{"compound": "SrGeF6", "space_group": "R-3, #148", "method": "HSE06", "c33 [GPa]": 26.17, "c44 [GPa]": 12.69, "Poisson's ratio (Voigt–Reuss–Hill average)": -0.072, "vL (polycrystal) [km/s]": 2.465, "transverse acoustic velocity vT in polycrystalline form [km/s]": 1.801, "θD^el [K]": 220.4}
{"compound": "Ag3Cl2At", "space_group": "Imm2, #44", "method": "PBEsol", "remark": "doubtful: it relaxed to a cell whose proportions differ from the given one's by over 8%", "cell volume per atom [A^3/atom]": 28.7}
{"compound": "CaSrSi", "space_group": "F-43m, #216", "method": "HSE06", "computed band gap Eg [eV]": 0.92}
{"compound": "Co2LuGe2", "space_group": "I4/mmm, #139", "method": "r2SCAN", "remark": "without LO-TO splitting", "top zone-centre optical mode [1/cm]": 316}
{"compound": "Ga4P3Sb", "space_group": "Amm2, #38", "system": "on the lattice of In4P3Sb", "method": "PBEsol", "computed band gap Eg [eV]": 0.00}
{"compound": "NaInI4", "space_group": "I-4", "method": "r2SCAN", "formation energy from the elements [eV/atom]": -1.07}
{"compound": "AuNiTi2", "space_group": "P4mm, #99", "system": "-1.2% biaxial strain in the (100) plane", "method": "HSEsol", "cell volume per atom [A^3/atom]": 14.5}
{"compound": "RuW2Ta2", "space_group": "C2/m, #12", "method": "vdW-DF-C09", "formation energy from the elements [eV/atom]": -0.07}
{"compound": "AlIn3S6", "space_group": "Cm, #8", "system": "+1.2% shear strain between [100] and [010]", "method": "DD-r2SCANH", "remark": "doubtful: the cells may differ in a second way, such as a distortion that only some of them made, so their differences needn't come from the stated change", "computed Eg^dir [eV]": 2.269}
{"compound": "La4PAsSb2", "space_group": "P2/m, #10", "method": "PBEsol", "cell volume per atom [A^3/atom]": 30.4}
{"compound": "PbGa2Br6", "space_group": "R3, #146", "method": "rVV10", "wavenumber of the lowest-lying optical phonon at the Brillouin zone centre (negative if imaginary) [1/cm]": 31.81}
{"compound": "AlAgSe2", "space_group": "P-4m2, #115", "system": "-1.5% biaxial strain in the (001) plane", "method": "r2SCAN", "strain perpendicular to the (001) plane [%]": 1.765}
{"compound": "Ag4Rh", "space_group": "I4/m, #87", "method": "AM05", "near-Fermi-level density of states (DOS, window half-width ≈ 0.4 eV) [states/eV per atom]": 0.630}
{"compound": "CaLaRu2Sn2", "space_group": "P4mm", "system": "+3% biaxial strain in the (001) plane", "method": "r2SCAN+SOC", "near-Fermi-level density of states (DOS, window half-width ≈ 0.2 eV) [states/eV per atom]": 0.554, "E(ε) − E(0) [meV atom⁻¹]": 24.07, "mean biaxial stress (tension positive) [GPa]": 5.078}
{"compound": "SnPb5S4Se2", "space_group": "P-3m1, #164", "system": "-1.2% biaxial strain in the (11-20) plane", "method": "SevenNet-l3i5 (machine-learned potential)", "E(ε) − E(0) [meV atom⁻¹]": 2.129, "mean biaxial stress (tension positive) [GPa]": -1.041}
{"compound": "Bi2Pd8PtNi", "space_group": "C2/m, #12", "system": "at 6 GPa", "method": "r2SCAN+SOC", "cell volume per atom [A^3/atom]": 15.5}